First-principles data

## 1T-hafnium diselenide [P-3m1]
PBE+D3(BJ) results
enthalpy of formation: -1.34 eV/atom

## In3AlP4 [Amm2]
PW91 results
remark: doubtful: it includes the strain energy of another functional's geometry
enthalpy of formation: -0.33 eV/atom

## zinc blende aluminum phosphide [F-43m]
MACE-MPA-0 (machine-learned potential) results
enthalpy of formation: -0.63 eV/atom
experimental value: formation enthalpy -0.8519 eV/atom (zincblende, 298.15 K)

## MoS<sub>3</sub>Se<sub>3</sub>W<sub>2</sub> [Cm]
PBE+D3(BJ) results
enthalpy of formation: -0.79 eV/atom

## GeSe<sub>2</sub>Sn [Pmn2<sub>1</sub>]
rev-vdW-DF2 results
enthalpy of formation: -0.35 eV/atom

## BaO<sub>12</sub>Sr<sub>3</sub>Zr<sub>4</sub> [Im-3m]
SevenNet-0+D3(BJ) (machine-learned potential) results
enthalpy of formation: -3.31 eV/atom

## fergusonite yttrium niobate [C2/c]
DFT-PBE results
enthalpy of formation: -3.21 eV/atom

## CTe<sub>2</sub>Ti<sub>2</sub> [I4/mmm]
DFT (LDA) results
remark: doubtful: it includes the strain energy of another functional's geometry
enthalpy of formation: -0.43 eV/atom